Simulation summary

Crystal & Space group & Case & Method & Remark & Result \\
\hline
barium magnesium gold silicide BaMg₂AuSi & I4mm & In substitutional on Au, 1 in 5 & r2SCAN+SOC & - & average DOS within approximately ±0.4 eV of the Fermi level 0.374 states/eV per atom \\
W₃MoSi₂C₆ & P3m1 & neutral vacancy on the Si sublattice (site 1 of 2), 48-atom cell & r2SCAN+SOC & - & average DOS within approximately ±0.4 eV of the Fermi level 0.410 states/eV per atom \\
Ni-In-Bi compound Ni₂InBi & P6̄m2 & Sb substitutional on Bi (site 1 of 2), 1 in 9 & PBEsol & - & average DOS within approximately ±0.4 eV of the Fermi level 0.630 states/eV per atom \\
Zr4CoIrPt2Cu4Al4 & I-42m & - & vdW-DF3-opt2 & - & average DOS within approximately ±0.4 eV of the Fermi level 0.543 states/eV per atom \\
Au-Al compound Au₃Al₂ & R3̄m & - & optB88-vdW & - & average DOS within approximately ±0.4 eV of the Fermi level 0.319 states/eV per atom \\
hafnium nickel silicide Hf₄NiSi & I422 & neutral vacancy on the Si sublattice, 24-atom cell & r2SCAN & - & average DOS within approximately ±0.4 eV of the Fermi level 1.029 states/eV per atom \\
SrFe₂PAs & I4mm & - & HSE06 & - & average DOS within approximately ±0.4 eV of the Fermi level 0.367 states/eV per atom \\
lutetium rhodium boride Lu₂Rh₅B₄ & Fmmm & - & LDA & - & average DOS within approximately ±0.4 eV of the Fermi level 0.325 states/eV per atom \\
La-Rh-Au-Zn compound La₂RhAu₃Zn₄ & P4̄m2 & neutral vacancy on the Zn sublattice (site 1 of 3), 30-atom cell & r2SCAN+SOC & - & average DOS within approximately ±0.4 eV of the Fermi level 0.567 states/eV per atom \\
tantalum gallium nitride Ta₄Ga₂N & Pbam & neutral vacancy on the Ta sublattice (15-fold site), 28-atom cell & r2SCAN & - & average DOS within approximately ±0.4 eV of the Fermi level 0.393 states/eV per atom \\
La-Zn-In compound LaZnIn & P6₃mc & Cd substitutional on In, 1 in 8 & HSE06 & - & average DOS within approximately ±0.4 eV of the Fermi level 0.459 states/eV per atom \\
RuRh7 & Fm-3m & neutral Rh vacancy (next to 12 Rh), 32-atom cell & TASK & - & average DOS within approximately ±0.4 eV of the Fermi level 1.280 states/eV per atom \\
Ga₂AlN₂As & Pm & - & LDA & - & average DOS within approximately ±0.4 eV of the Fermi level 0.081 states/eV per atom \\
Y-Ru-Ga compound Y₅Ru₂Ga & Fmmm & Ge substitutional on Ga, 1 in 4 & HSE06 & - & average DOS within approximately ±0.4 eV of the Fermi level 0.613 states/eV per atom \\
iron manganese tin nitride Fe₂MnSnN & P4/mmm & Ga substitutional on Sn, 12.5% Ga & LDA+SOC & doubtful & average DOS within approximately ±0.4 eV of the Fermi level 1.189 states/eV per atom \\
hafnium telluride HfTe₂ & P6₃mc & Ta substitutional on Hf, 1 in 8 & LDA & doubtful & average DOS within approximately ±0.4 eV of the Fermi level 0.311 states/eV per atom \\
CeCo2B2C & I4/mmm & - & PBEsol & - & average DOS within approximately ±0.4 eV of the Fermi level 0.821 states/eV per atom \\
calcium magnesium nitride Ca₃MgN & Pm3̄m & Bi substitutional on Mg, 1 in 8 & PBEsol & - & average DOS within approximately ±0.4 eV of the Fermi level 0.672 states/eV per atom \\
Y-Ni-Al compound YNi₄Al & Cmmm & - & r2SCAN & - & average DOS within approximately ±0.4 eV of the Fermi level 0.621 states/eV per atom \\
Hf₃ZrC₃N & Cm & neutral vacancy on the C sublattice (site 3 of 6), 48-atom cell & r2SCAN & - & average DOS within approximately ±0.4 eV of the Fermi level 0.177 states/eV per atom \\
MgScPtCu & F-43m & Ni substituting for Pt, 1 in 8 & GAM & - & average DOS within approximately ±0.4 eV of the Fermi level 0.632 states/eV per atom \\
strontium indium gold nitride Sr₂InAuN₂ & P4mm & - & r2SCAN & - & average DOS within approximately ±0.4 eV of the Fermi level 0.672 states/eV per atom; alloy formation enthalpy from the P4/nmm parent compounds SrInN and SrAuN -47.56 meV/atom \\
tin zirconium molybdenum sulfide SnZr₂MoS₈ & C2/m & neutral antisite Sn on the S sublattice (next to 1 Sn and 2 Zr), 24-atom cell & GFN1-xTB (tight binding) & - & average DOS within approximately ±0.4 eV of the Fermi level 0.531 states/eV per atom \\
scandium platinum silicide ScPt₂Si₂ & P4/nmm & Ti substitutional on Sc, 1 in 8 & r2SCAN & - & average DOS within approximately ±0.4 eV of the Fermi level 0.407 states/eV per atom \\